AgGaTe2 [P-4m2] by r2SCAN -> formation energy -0.31 eV/atom [measured: AgGaTe2 (I-42d): formation enthalpy -0.3633 eV/atom]
Mn2CrSbO6 [P2_1] by r²SCAN+U -> formation energy -2.00 eV/atom
Fe2Al3 [I4/mmm], without spin polarization by r2SCAN -> formation energy -0.18 eV/atom
BiInO3 [Pnma] by r2SCAN -> formation energy -1.53 eV/atom
Cs2PbZnO4 [Pc] by r2SCAN -> formation energy -1.37 eV/atom
TlLa8Ga15O36 [Pm] by r²SCANh -> formation energy -2.55 eV/atom
Mg8MoSn7Sb15Te [P1] by r²SCAN+rVV10 -> formation energy -0.13 eV/atom
Ta36InSi17C18 [Cm] by r2SCAN -> formation energy -0.49 eV/atom
ScInN2 [R-3m] by r2SCAN -> formation energy -1.02 eV/atom
ThPt3 [Cmcm] by r2SCAN -> formation energy -1.00 eV/atom
monoclinic TlGaS2 by r²SCAN+rVV10 -> formation energy -0.77 eV/atom
Pb4Ho3LuO14 [R-3m] by r2SCAN -> formation energy -2.30 eV/atom
Sc2O2Te [I4/mmm] by r2SCAN -> formation energy -3.00 eV/atom
Ir9Zn5GaSi3 [P3m1] by r2SCAN -> formation energy -0.46 eV/atom
Ti2Ta18Hg3Cd [P4mm] by r2SCAN -> formation energy 0.03 eV/atom
Ag2Cd2InV3O12 [Cc] by r2SCAN -> formation energy -1.91 eV/atom
MgCuGa2 [Cmcm] by r2SCAN -> formation energy -0.19 eV/atom
CuGe16F31 [P1] by r²SCAN+D4 -> formation energy -2.08 eV/atom
Ga4As2O9 [P-4n2] by r2SCAN -> formation energy -1.76 eV/atom
BaCa8La2Y2Hf16Cu6Te12Se [P4/mmm] by r2SCAN -> formation energy -1.05 eV/atom
SnGe2 [Cmcm] by r2SCAN -> formation energy 0.05 eV/atom
Bi3InS6 [R3m] by HSE06+D3 -> formation energy -0.46 eV/atom
Ga2Si2O7 [P2_1/c] by r²SCANh -> formation energy -2.58 eV/atom
BaSc2Zr2C3 [P2_1/m] by r2SCAN -> formation energy -0.70 eV/atom